| crystal | symmetry | functional | bulk modulus [GPa] |
|---|---|---|---|
| cubic Ga1 Ru1 Sc2 | Fm-3m | r2SCAN | 122 |
| hexagonal Mo3 O8 Zn2 | P6$_3$mc | r2SCAN+rVV10 | 198 |
| orthorhombic Bi4 La2 O21 Sn6 | Fdd2 | r2SCAN | 137 |
| trigonal Bi16 Cr1 Gd1 Ge14 Te48 | P31m | r2SCAN+rVV10 | 25 |
| cubic Ac1 Mg1 Ni4 | F-43m | r2SCAN | 107 |
| trigonal Cu1 Ir2 K1 S4 | P-3m1 | r2SCAN | 93 |
| cubic Al1 Cu4 Sc1 | F-43m | r2SCAN | 135 |
| tetragonal Ba4 O6 Ti1 | I4/mmm | r2SCAN | 96 |
| tetragonal As4 K1 Li2 Mn4 Rb1 | P4/nmm | r2SCAN | 31 |
| orthorhombic Hf2 Mn4 Si5 | Ibam | r2SCAN | 129 |
| orthorhombic Dy2 Ni2 Sn1 | Immm | r2SCAN | 99 |
| orthorhombic Fe1 Pt2 Ti1 | Pmmn | r2SCAN | 212 |
| tetragonal F5 K1 Mg2 S2 Sr2 | I4/mmm | r2SCAN+rVV10 | 66 |
| rhombohedral Ca2 Ge1 P4 Sn3 | R-3m | r2SCAN | 45 |
| Heusler ScPd2Al | Fm-3m | r2SCAN | 143 |
| cubic B3 Co10 Mn1 | Fm-3m | r2SCAN | 206 |